Simulation summary

## cesium potassium rhodium fluoride (Cs2KRhF6) (Fm-3m)
r2SCAN meta-GGA results
net spin moment: 0.0 Bohr magnetons per atom

## Sc-Zr-Co compound ScZr3Co2 (Cmme)
r2SCAN meta-GGA results
net spin moment: 0.0 Bohr magnetons per atom

## RbS (P3121)
r2SCAN+rVV10 results
net spin moment: 0.0 Bohr magnetons per atom

## rubidium magnesium manganese antimonide (RbMgMnSb2) (Cmme)
r2SCAN meta-GGA results
net spin moment: 0.8 Bohr magnetons per atom

## K2LiBO3 (C2/m)
r2SCAN meta-GGA results
net spin moment: 0.0 Bohr magnetons per atom

## NaLa(O2)2 (I41/a)
r2SCAN meta-GGA results
net spin moment: 0.0 Bohr magnetons per atom

## lithium triborate (P2_1)
DFT (PBE) results
net spin moment: 0.0 Bohr magnetons per atom

## potassium lithium yttrium phosphide (K2LiYP2) (Ibam)
HSEsol results
net spin moment: 0.0 Bohr magnetons per atom

## RbFeS2 (C2)
r2SCAN+rVV10 results
net spin moment: 0.0 Bohr magnetons per atom

## SrEuNBr (P2/m)
r2SCAN meta-GGA results
remark: the magnetic order is undecided
net spin moment: 1.8 Bohr magnetons per atom

## Ba-Au compound BaAu (Fm-3m)
r2SCAN meta-GGA results
net spin moment: 0.0 Bohr magnetons per atom

## Pt-Hf-Sn compound Pt2HfSn (P6_3/mmc)
r2SCAN meta-GGA results
net spin moment: 0.0 Bohr magnetons per atom

## sodium palladium carbide (Na2PdC2) (Immm)
r2SCAN meta-GGA results
net spin moment: 0.0 Bohr magnetons per atom

## manganese bismuth antimonide (Mn3BiSb2) (R-3m)
r2SCAN meta-GGA results
net spin moment: 2.0 Bohr magnetons per atom

## Co2ZrSe2I4 (P-3m1)
r2SCAN+rVV10 results
net spin moment: 0.0 Bohr magnetons per atom

## potassium silver telluride (K3AgTe2) (R-3c)
r2SCAN meta-GGA results
net spin moment: 0.0 Bohr magnetons per atom